DFT results

A Si atom (bonded to 1 Br at 2.22 Å and 3 Si at 2.32 to 2.40 Å; bonded to the added Br; 0.9 Å into the Si from the interface) at a Si dangling bond (backed by three Si, a model of the Pb1 centre) with added Br (charge 0; at the interface) in a stack of Si(001)–SiO2 interface was studied in HSE06 (remark: one small model of the interface), where its q_IAO(Si) in the ground state equals 0.12 e. the reaction Al(C2H5)2(acac)* → Al(C2H5)2* + acac* on Al/Cu-terminated θ-CuAl2(101) (acac: acetylacetonate) was studied in RPBE//rev-vdW-DF2 (remark: the barrier may be far too high, as the path may not begin at the reactant's lowest pose; DFT didn't follow the whole path), where its transition-state energy relative to the gas-phase reactant equals 1.19 eV. Within r2SCAN, yttrium-doped wurtzite ZnO (12.5% of the cation sites) with 6.25% compensating cation vacancies (zero stress, one Zn39Y6O48 special quasirandom structure (SQS)) (remark: not checked against measurements) is found to have an ε_⊥^S (static, E ⊥ c) of 11.38 and a clamped static relative permittivity along the c axis of 10.98. An O atom (bonded to 1 H at 0.96 Å, 1 Ga at 2.17 Å, 1 Zn at 2.19 Å and 1 In at 2.28 Å; bonded to the added H; 1.0 Å into the amorphous InGaZnO4 from the interface) at an O vacancy with added H and F (charge +2; 0.1 Å into the amorphous Al2O3 from the interface) in a stack of amorphous InGaZnO4 capped with amorphous Al2O3 was studied in r²SCAN ΔSCF on HSE06 geometries (remark: atoms' shifts narrowly missed their lab check; one small model of the interface; includes a wider rearrangement of the stack), where its O 1s core-level shift relative to the same atom in the defect-free structure equals 2.41 eV.